Calculated properties

crystal, symmetry, theory, result, experimental value
Co1 Ga1 Mn1 O4, "P4_122, no. 91", r²SCAN+U, 4p orbital population per Ga atom (occupied states) 0.7; occupied Ga 4p band centre relative to the VBM -5.54 eV; 2p orbital population per O atom (occupied states) 5.1; occupied O 2p band centre relative to the VBM -4.31 eV, -
IrF4, P212121, r²SCAN shifted to the HSE06 gap, na(589 nm) 2.54; refractive index along the b axis at 589 nm 2.38; RI at 589 nm (along c) 2.75, -
Ag1 I4 K5, "I4/mmm, no. 139", r²SCAN+rVV10 shifted to the HSE06 gap, real part of the refractive index at 589 nm with the electric field perpendicular to c 2.18; RI at 589 nm (along c) 1.97, -
L12 HfPt3, -, r2SCAN meta-GGA, 5d orbital population per Hf atom (occupied states) 2.9; occupied Hf 5d band center relative to the Fermi level -4.75 eV; 5d orbital population per Pt atom (occupied states) 8.9; occupied Pt 5d band center relative to the Fermi level -4.46 eV, -
Br4 Cl2 Cs2 Th1, "C2/m, no. 12", r²SCAN+rVV10, distance between the nearest thorium and chlorine atoms 2.66 angstrom; distance between the nearest thorium and bromine atoms 2.84 angstrom; distance between the nearest cesium and chlorine atoms 3.67 angstrom, -
Pb3Se2Br2, C2/m, r²SCAN+rVV10, electron band mass 0.30 mₑ, -
Ag1 Al1 Pd1 Ti1, "F-43m, no. 216", r2SCAN meta-GGA, 400–700 nm absorption cross section per volume of a sphere in water in the small-particle limit 14 μm²/μm³; 700–1350 nm absorption cross section per volume of a sphere in water in the small-particle limit 6.2 μm²/μm³, -
TiNiSi-type MnCoSi, -, r2SCAN meta-GGA, "ħω_p 2.99 eV; vF,rms 4.29 ×10⁵ m/s; ρ0λ product 29.2 ×10⁻¹⁶ Ω m²; min. plasma freq. 2.79 eV; largest principal plasma frequency 3.13 eV; resistivity scaling figure of merit ρλ for the best axis 26.2 ×10⁻¹⁶ Ω m²", -
MnCr3(PO4)6, P1, r²SCAN+U, shear modulus 48.8 GPa; modulus of elasticity in tension 118 GPa; Poisson's ratio 0.20; volumetric mass density 3.15 g/cc; bulk modulus 65.9 GPa; universal anisotropic index 0.45, -
Ni1 O9 P2 W1, "Pnma, no. 62", HSE06 hybrid DFT, magnitude of the largest Ni magnetic moment within atomic spheres 1.72 μ_B, -
Y5RhPd2, Pbam, r2SCAN meta-GGA, formation energy -0.69 eV per atom, -
Bi1 Ce1 Cl6, "C2/m, no. 12", r²SCAN+rVV10 shifted to the HSE06 gap, refractive index along the b axis at 589 nm 1.75; refractive index at 589 nm for light polarized at 36° to a 1.81; refractive index at 51° from [001] at a wavelength of 589 nm 1.82, -
ordered In0.75Ga0.25Bi, "P-43m, no. 215", r²SCAN+rVV10, "ħω_p 3.45 eV; vF,rms 5.33 ×10⁵ m/s; ρ0λ product 24.4 ×10⁻¹⁶ Ω m²", -
Rb2CaYbSb2, P-4m2, r²SCAN+rVV10, 4p orbital population per Rb atom (occupied states) 6.0; occupied Rb 4p band centre relative to the VBM -13.22 eV; 5d orbital population per Yb atom (occupied states) 1.6; 4f orbital population per Yb atom (occupied states) 13.9; occupied Yb 4f band centre relative to the VBM -0.03 eV; 5s orbital population per Sb atom (occupied states) 1.6, -
Gd2I5, P21/m, r²SCAN+rVV10, distance between the nearest gadolinium and iodine atoms 3.07 angstrom, -
Ca3 Ga3 Pt1 Sn2, "P-62m, no. 189", r2SCAN meta-GGA, "ħω_p 3.43 eV; vF,rms 6.45 ×10⁵ m/s; ρ0λ product 28.2 ×10⁻¹⁶ Ω m²; min. plasma freq. 3.06 eV; largest principal plasma frequency 3.60 eV; resistivity scaling figure of merit ρλ for the best axis 26.5 ×10⁻¹⁶ Ω m²", -
CsLaMnS3, Cmcm, r²SCAN+rVV10, volume per atom 29.8 A^3/atom, -
C6H2Br2ClF, "P2_1/c, no. 14", r²SCAN+rVV10, formation energy -0.14 eV per atom, -
Au1 Ge3 Y3, "C2/m, no. 12", r2SCAN meta-GGA, mean atoms-in-molecules (AIM) basin volume for Y 16.6 Å³; mean atoms-in-molecules (AIM) basin volume for Au 25.3 Å³; mean atoms-in-molecules (AIM) basin volume for Ge 25.8 Å³, -
As1 Hf2 Si1 Te2, "P-4m2, no. 115", r²SCAN+rVV10, density of states at the Fermi level with spin-orbit coupling 0.21 per eV per atom, -
Mn3FeCr8O16, Cm, r²SCAN+U, formation energy -2.29 eV per atom, -
K3La3PuO8, R-3m, r2SCAN meta-GGA, magnetic moment per atom 0.27 μ_B/atom, -
GdPoCl, P4/nmm, HSE06 hybrid DFT, theoretical direct gap Eg^dir 0.89 eV, -
hexagonal LuMnO3, "P6_3cm, no. 185", HSE06 hybrid DFT, magnitude of the largest Mn magnetic moment within atomic spheres 3.26 μ_B, "ordered moment = 3.7 μB (hexagonal, for Mn, 4.2 K)"